Computed values

r2SCAN meta-GGA predicts that the 121Sb Mössbauer effect in monoclinic SbAsO<sub>4</sub> (P2<sub>1</sub>/c, #14) has a Sb isomer shift relative to InSb of -8.19 mm/s, a nuclear quadrupole coupling constant of antimony of 11.43 mm/s, a principal component of the electric field gradient at the antimony site of -26.1 ×10²¹ V/m² and an electric field gradient asymmetry η at the antimony nucleus of 0.34.

r2SCAN meta-GGA gives tetragonal Ni<sub>6</sub>Zn<sub>2</sub>CN (P4/mmm, #123) a bulk modulus B<sub>0</sub> of 215 GPa.

r2SCAN+rVV10 predicts that orthorhombic C<sub>3</sub>H<sub>7</sub>NO<sub>7</sub>Zn (P2<sub>1</sub>2<sub>1</sub>2<sub>1</sub>, #19) has an absolute value of the nuclear quadrupole coupling constant of zinc of 4.74 MHz and a Zn NQR frequency ν<sub>NQR</sub> (highest line) of 1.26 MHz.

r2SCAN+U+rVV10 gives CsV2I8 (P-1) a m(V) of 1.72 μ_B.

r2SCAN meta-GGA predicts that orthorhombic YRu<sub>2</sub>BC (Cmcm, #63) has an Y 4d partial density of states at the Fermi level per eV per Y atom of 0.54, a Ru 4d partial density of states at the Fermi level per eV per Ru atom of 1.08, a B 2p partial density of states at the Fermi level per eV per B atom of 0.34 and a C 2p partial density of states at the Fermi level per eV per C atom of 0.21.

HSE06 hybrid DFT predicts that Cs3Nb2I9 (P63/mmc) has a highest Nb on-site moment magnitude within atom-centered spheres of 0.66 μ_B.

r2SCAN meta-GGA gives ZrTaC (P3m1) a principal component of the electric field gradient at the zirconium site of -2.95 ×10²¹ V/m², an electric field gradient asymmetry η at the zirconium nucleus of 0.00, an absolute value of the nuclear quadrupole coupling constant of zirconium of 12.5 MHz, a Zr NQR frequency ν<sub>NQR</sub> (highest line) of 3.76 MHz, a principal component of the electric field gradient at the tantalum site of 0.31 ×10²¹ V/m² and an electric field gradient asymmetry η at the tantalum nucleus of 0.00.

r2SCAN+rVV10 gives monoclinic Rb<sub>3</sub>CeAc<sub>2</sub>S<sub>6</sub> (C2/m, #12) an Ac 5f orbital occupancy per atom of 0.4, a VBM-referenced center of mass of the occupied Ac 5f partial DOS of -2.68 eV, a S 3p orbital occupancy per atom of 4.9 and a VBM-referenced center of mass of the occupied S 3p partial DOS of -2.82 eV.

r2SCAN+rVV10 gives tetragonal ordered Rb<sub>0.5</sub>K<sub>1.5</sub>S (P-4m2, #115) an energy offset between the first and second valence bands of 0.00 eV.

r2SCAN+rVV10 shifted to the HSE06 gap predicts that monoclinic K<sub>2</sub>Sc<sub>2</sub>PaS<sub>6</sub> (C2/m, #12) has a calculated absorption onset energy minus bandgap of 0.02 eV, an E<sub>onset</sub> (direct absorption, α = 10/μm) of 1.83 eV, a direct absorption coefficient at 589 nm of 2.8 per μm and an ideal solar conversion efficiency of a 0.5 micron thick PV cell without phonon-assisted absorption of 25.9 %.

r2SCAN meta-GGA gives tetragonal Ni<sub>3</sub>Pt<sub>4</sub>Zn (I4/mmm, #139) an electronic density of states N(E<sub>F</sub>) with SO coupling of 0.79 per eV per atom and a cohesion energy calculated with SO coupling of 4.70 eV atom⁻¹.

r2SCAN+rVV10 gives YRhBi2 (I4/mmm) an Y 4d orbital occupancy per atom of 2.0, a normalized first moment of the occupied Y 4d projected density of states about E<sub>F</sub> of -2.68 eV, a Rh 4d orbital occupancy per atom of 8.4, a normalized first moment of the occupied Rh 4d projected density of states about E<sub>F</sub> of -2.65 eV, a Bi 6s orbital occupancy per atom of 1.7 and a normalized first moment of the occupied Bi 6s projected density of states about E<sub>F</sub> of -11.30 eV.

r2SCAN meta-GGA predicts that hexagonal CaMg<sub>14</sub>Ti (P-6m2, #187) (remark: metallic, and in good metals electrons carry most of the heat) has a B/G ratio of 2.49, a longitudinal sound velocity of 5.59 km/s, a shear sound velocity of 2.86 km/s, a Debye-averaged speed of sound of 3.20 km/s, a Θ<sub>D</sub> of 334 K and a minimum lattice contribution to the thermal conductivity of 0.77 W/m-K.

r2SCAN meta-GGA gives monoclinic Pt<sub>3</sub>CuSn (C2/c, #15) an unscreened Drude ħω_p of 5.58 eV, a smallest eigenvalue of the unscreened plasma frequency tensor of 5.15 eV, a localised surface plasmon Q factor (−ε<sub>1</sub>/ε<sub>2</sub>) for 633 nm light of 0.37, a total solar absorptance of an opaque surface of 36 %, a VLT (10 nm film) of 29 % and a hyperbolic bandwidth of 0.00 eV.

r2SCAN meta-GGA gives tetragonal ScMg<sub>2</sub> (I4/mmm, #139) a λ at the reflectance dip of 520 nm and a reflectivity at the dip wavelength of 50 %.

r2SCAN+U predicts that monoclinic NaFeZr<sub>2</sub>F<sub>11</sub> (C2/m, #12) has an average QTAIM charge of Na of 0.92 e, an average QTAIM charge of Fe of 1.65 e, an average QTAIM charge of Zr of 2.90 e and an average QTAIM charge of F of -0.76 e.

r2SCAN meta-GGA gives orthorhombic SrLaGa (Cmcm, #63) an elastic stiffness C11 of 46.9 GPa, an elastic stiffness C12 of 16.3 GPa, an elastic stiffness C13 of 11.5 GPa, an elastic stiffness C22 of 29.7 GPa, an elastic stiffness C23 of 13.3 GPa and an elastic stiffness C33 of 55.8 GPa.

r2SCAN meta-GGA gives KYGe2O6 (C2/c) a conduction-band effective mass of 0.49 m_0.

r2SCAN+U predicts that monoclinic Li<sub>3</sub>In<sub>3</sub>CrCl<sub>8</sub> (C2/m, #12) has a ΔE<sub>hull</sub> of 54 meV/atom and a calculated density of 3.21 g/cc.

r2SCAN meta-GGA gives orthorhombic Zr<sub>3</sub>SnB (Cmcm, #63) an interband ε<sub>2</sub> at 3 eV of 14 and an interband ε<sub>2</sub> at 5 eV of 9.7.

r2SCAN+U shifted to the HSE06 gap predicts that monoclinic NaNi<sub>2</sub>(SeO<sub>4</sub>)<sub>2</sub>(OH)·H<sub>2</sub>O (Cm, #8) has an index of refraction at 589 nm for light polarized 26° from the c-axis of 1.76, a refractive index along the b axis at 589 nm of 1.77 and a refractive index n at 50° from [100] (λ = 589 nm) of 1.81.

r2SCAN shifted to the HSE06 gap gives triclinic Ba<sub>4</sub>Sr<sub>2</sub>Y<sub>3</sub>Sb<sub>3</sub>O<sub>18</sub> (P1, #1) a static index of refraction (electronic only) of 1.91, an electronic contribution to the dielectric constant of 3.65, a 589 nm refractive index of 1.94, a long-wavelength birefringence of 0.010, a Δn(589 nm) of 0.010 and an Abbe's number of 47.

r2SCAN meta-GGA predicts that tetragonal SrPd<sub>2</sub>As<sub>2</sub> (P4/mmm, #123) has an unscreened Drude ħω_p of 4.48 eV, a smallest eigenvalue of the unscreened plasma frequency tensor of 4.15 eV, a lowest bulk plasmon energy of 13.44 eV, a total solar absorptance of an opaque surface of 46 %, a VLT (10 nm film) of 34 % and a hyperbolic bandwidth of 0.00 eV.

r2SCAN meta-GGA predicts that TaMoCo (Ima2) has a 400–700 nm absorption cross section per volume of a sphere in water in the small-particle limit of 9.7 μm²/μm³ and a 700–1350 nm absorption cross section per volume of a sphere in water in the small-particle limit of 3.1 μm²/μm³.

r2SCAN meta-GGA gives tetragonal Mo<sub>2</sub>Pt (I4<sub>1</sub>/amd, #141) an avg. Bader vol. (Mo) of 13.9 Å³ and an avg. Bader vol. (Pt) of 18.1 Å³.

r2SCAN+U predicts that MgFeVMo3O14 (P21) has a linear pressure coefficient of E<sub>g</sub> of 7.3 meV/GPa, a calculated band gap volume deformation potential of -0.39 eV, a calculated dE_g^dir/d ln V of -0.16 eV, a volume dependence of the magnetic moment, ∂ln m/∂ln V of 0.03 and a bulk modulus B of 52.8 GPa.

r2SCAN meta-GGA predicts that cubic Pd<sub>2</sub>PtSn (F-43m, #216) has a lightness (L*) of 78, an a* coordinate in CIELAB color space of 3, a CIELAB b* (+ yellow, − blue) of 11 and a C* value in CIELAB color space of 11.

r2SCAN+rVV10 predicts that triclinic C<sub>16</sub>H<sub>11</sub>N<sub>3</sub>O<sub>2</sub> (P-1, #2) has an avg. Bader vol. (C) of 9.9 Å³, an avg. Bader vol. (H) of 6.1 Å³, an avg. Bader vol. (O) of 18.1 Å³ and an avg. Bader vol. (N) of 13.6 Å³.

r2SCAN+rVV10 gives Ba2AuSnSe5 (Cmc21) a ΔH<sub>f</sub> of -1.19 eV atom⁻¹.

Measurements on MnBr2 (CdI2 type, P-3m1) find an ordered moment of 5 μB (for Mn). HSE06 hybrid DFT predicts that MnBr2 (R-3m) has a highest Mn on-site moment magnitude within atom-centered spheres of 4.57 μ_B.

r2SCAN meta-GGA gives monoclinic Na<sub>2</sub>CeCrSe<sub>4</sub> (P2/m, #10) a calculated band gap of 0.00 eV.

r2SCAN meta-GGA predicts that Heusler Ni2TiGa (Fm-3m) has a reflectance at a wavelength of 450 nm of 46 %, a reflectance at a wavelength of 550 nm of 52 %, a reflectance at a wavelength of 633 nm of 48 % and a reflectance at a wavelength of 650 nm of 47 %.